DFT results

PBEsol gives the (110) surface of TaNbNi (space group Fmmm) (8.4-Å-thick slab) a surface energy of 2.81 J/m².
PET-OMat-S (machine-learned potential) gives palladium replacing platinum (site 1 of 2) in Ti6Pt7Al16 (space group Fm-3m) (on 1 of 7 sublattice sites) a substitution energy of 0.77 eV.
r2SCAN gives bismuth replacing tungsten in triclinic CuWO4 (on 1 of 4 sublattice sites) (remark: not the ground state; doubtful: two programs disagree under PBEsol) a substitution energy of 7.26 eV.
PBEsol predicts that tin replacing indium (site 4 of 4) in ScIn4N5 (space group Cm) (on 1 of 12 sublattice sites) has a substitution energy of 0.09 eV.
HSE06 gives sulfur replacing chlorine in a sheet of Li2HfCl6 (on 1 of 24 sublattice sites) a theoretical widest gap near the Fermi level of 2.550 eV, a theoretical gap between filled and empty levels of 1.844 eV, a net spin moment of the cell of 1 μB and a largest spin moment on one atom of 0.665 μB.
PBEsol gives CsRbAg6Se4 (space group Cm) an energy of mixing from CsAg3Se2 and RbAg3Se2 in the C2/m structure of 1.619 meV/atom.
PET-OMat-S (machine-learned potential) predicts that HfWAg (space group P4/nmm) has a volume of 18.1 Å³ per atom.
PBEsol gives Ni3AuIn8 (space group Ibam) a density of states within about 0.4 eV of the Fermi level of 0.463 states/eV per atom.